First-principles data

- CdAs2 (space group Pna21), (100) surface, 10.3 Å film: HISS computed direct gap Eg,dir 2.155 eV